formula, case, method, remark, result
amorphous SiO2 with 4.1 OH per nm², "reaction O-H* + Ru(tmm)(CO)3 → O-Ru(CO)3(tmm·H)* (Ru(tmm)(CO)3 = tricarbonyl(trimethylenemethane)ruthenium) at a full inhibitor layer of 2,2,6,6-tetramethyl-3,5-heptanedione (enol) (bound by Hthd + OH* → C11H19O2* + H2O; 1.4 per nm²), less one molecule per cell,, 1.45 nm² cell", r2SCAN+rVV10, one patch of a glass that a learned potential made; the slab has a lower form, reacting H-C distance at the transition state 1.24 Å; reacting Ru-O distance at the transition state 3.12 Å; reacting O-H distance at the transition state 1.54 Å; reacting Ru-C distance at the transition state 2.46 Å
amorphous Al2O3 with 7.2 OH per nm², "reaction O-H* + AlMe3 → O-AlMe2* + CH4 (AlMe3 = trimethylaluminium) at a full inhibitor layer of (dimethylamino)trimethylsilane (bound by SiMe3(NMe2) + H* → SiC3H9* + C2H7N; 2.7 per nm²), less one molecule per cell,, 1.11 nm² cell", r2SCAN+rVV10, one patch of a glass that a learned potential made; the slab has a lower form, reacting H-C distance at the transition state 1.45 Å; reacting Al-O distance at the transition state 2.88 Å; reacting O-H distance at the transition state 1.19 Å; reacting Al-C distance at the transition state 2.11 Å
amorphous HfO₂ with 6.7×10¹⁴ OH/cm², "reaction O-H* + Hf(MeCp)2Me(OMe) → O-Hf(MeCp)2(OMe)* + CH4 (Hf(MeCp)2Me(OMe) = methoxo(methyl)bis(methylcyclopentadienyl)hafnium) at a full inhibitor layer of aniline (bound by aniline + OH* → C6H6N* + H2O; 4.2 per nm²), less one molecule per cell,, 1.19 nm² cell", r2SCAN+rVV10, "a surface atom is drawn up, over an unknown barrier; an unconfirmed saddle; one patch of a glass that a learned potential made", reacting H-C distance at the transition state 1.54 Å; reacting Hf-O distance at the transition state 2.40 Å; reacting O-H distance at the transition state 1.10 Å; reacting Hf-C distance at the transition state 2.45 Å
amorphous Si₃N₄ surface with 4.3 NH₂ nm⁻² and 4.3 NH nm⁻², "reaction N-H* + Ru(PhEt)(Et-chd) → N-Ru(Et-chd)(PhEt·H)* (Ru(PhEt)(Et-chd) = (1-ethyl-1,4-cyclohexadiene)(ethylbenzene)ruthenium) at a full inhibitor layer of acetic acid (bound by AcOH + NH2* → C2H3O2* + NH3; 4.3 per nm²), less one molecule per cell,, 1.16 nm² cell", r2SCAN+rVV10, a spectator ligand has slipped on or left its metal; an unconfirmed saddle; one patch of a glass that a learned potential made; the slab has a lower form, reacting H-C distance at the transition state 2.21 Å; reacting Ru-N distance at the transition state 2.16 Å; reacting N-H distance at the transition state 1.57 Å; reacting Ru-C distance at the transition state 2.14 Å
clean cobalt (0001) surface, "reaction [C6H5N]H* + Ru(EtCp)2 → [C6H5N]Ru(EtCp)* + EtCpH (Ru(EtCp)2 = bis(ethylcyclopentadienyl)ruthenium) at a full inhibitor layer of aniline (bound by aniline → C6H6N* + ½ H2; 2.0 per nm²), less one molecule per cell,, 1.47 nm² cell", r2SCAN+rVV10, -, "reacting H-C distance at the transition state 1.34 Å; reacting Ru-N distance at the transition state 2.02 Å; reacting N-H distance at the transition state 1.38 Å; transition-state Ru···C separation, minimum of 5 reacting pairs 2.27 Å; reacting Ru-C distance at the transition state, longest of 5 3.45 Å"